| Formula | Symmetry | System | Method | Remark | Result |
|---|---|---|---|---|---|
| tetragonal AgIn2AsTe2 | #119 | - | HSE | - | formation energy from the elements -0.38 eV/atom |
| monoclinic Cs2SiB4O9 | #5 | - | r²SCAN | - | calculated energy band gap 5.36 eV |
| monoclinic SbAsSe3 | #14 | - | r2SCAN+rVV10 | - | calculated energy band gap 1.28 eV |
| tetragonal manganese gallium selenide | #82 | - | r²SCAN | without scattering by spins | a-axis lattice thermal conductivity at 300 K (r2SCAN, phonon BTE) 5.67 W/(m K); lattice thermal conductivity along the b axis at 300 K (BTE, r2SCAN) 5.67 W/(m K); phonon thermal conductivity along the c axis at 300 K from r2SCAN Boltzmann transport calculations 8.05 W/(m K); isotopically pure average lattice thermal conductivity at 300 K (r2SCAN, BTE) 6.59 W/(m K); lattice contribution to the thermal conductivity at 300 K, maximized over direction (Boltzmann equation, r2SCAN functional) 8.05 W/(m K) |
| tetragonal Ag2HgGeSe4 | #121 | (001) surface | r²SCAN | - | valence band maximum below the vacuum level 5.21 eV |
| hexagonal LaCo3Ga2 | #191 | - | r²SCAN | - | net magnetization 0.00 μ_B/atom |
| orthorhombic Ho2Ir2Zn | #71 | - | r2SCAN, with independent particles | - | film extinction coefficient at 193 nm 1.86; refractive index n of the film at 193 nm 1.62 |
| rhombohedral Fe3Co4Ge | #166 | (0001) surface | r²SCAN | - | electron work function 4.61 eV |
| triclinic lithium cadmium borate | #2 | - | r2SCANh | - | ε(0) 7.3 |
| H-lanthanum borate | - | - | DD-RSH-CAM with spin-orbit coupling | - | calculated minimum direct energy gap less the fundamental gap with the dielectric-dependent range-separated hybrid DD-RSH-CAM 0.33 eV |
| monoclinic Sr2RhHfO6 | #12 | - | r²SCAN | - | density 7.16 g/cc; energy relative to competing phases 0 meV atom⁻¹; cohesive energy Ec 6.00 eV/atom |
| tetragonal GdZnAsO | #129 | - | Boltzmann equation in r2SCAN | - | proportion of the phonon thermal conductivity due to interband tunnelling at 300 K in r2SCAN 2.16 %; average frequency-normalised phonon broadening at 300 K at the r2SCAN level 2.0 % |
| Th6Mn23 | Fm-3m | - | r2SCAN+DMFT at 600 K with a fixed double counting | - | DMFT-calculated visible light transmission (VLT) through a 10 nm metal layer 20 %; calculated paramagnetic-state gap in the dynamical mean-field theory calculation of optical properties 0.0 eV; conductivity spectral weight from 0 to 0.5 eV in DMFT, normalised to its band-theory value 108 %; DMFT absorption coefficient at 5000 nm 26.5 per μm; reflectance at a wavelength of 5000 nm from dynamical mean-field theory 83 %; share of incident solar energy absorbed by a flat surface in DMFT 35.6 % |
| La3SnS6 | Cm | temperature: 300, grain: 20 | r2SCAN+rVV10 | - | lattice contribution to the thermal conductivity at 300 K, maximized over direction (Boltzmann equation, r2SCAN functional) 1.48 W/(m K); isotopically pure average lattice thermal conductivity at 300 K (r2SCAN, BTE) 1.21 W/(m K); four-phonon scattering rate of heat-carrying phonons normalized to their total rate at 300 K (Boltzmann equation, r2SCAN functional) 9.0 %; Λ50 at 300 K (phonon BTE, r2SCAN) 10.5 nm; a-axis lattice thermal conductivity at 300 K (r2SCAN, phonon BTE) 1.01 W/(m K); lattice thermal conductivity along the b axis at 300 K (BTE, r2SCAN) 1.15 W/(m K) |
| Be2SnSiAs4 | I-4 | - | strained cells' stresses (r2SCAN) | - | longitudinal elastic constant cl (input to AMSET) 146 GPa |
| rhombohedral NiRuF6 | #148 | - | r2SCAN+U+rVV10 | - | density 4.87 g/cc; energy relative to competing phases -33 meV atom⁻¹ |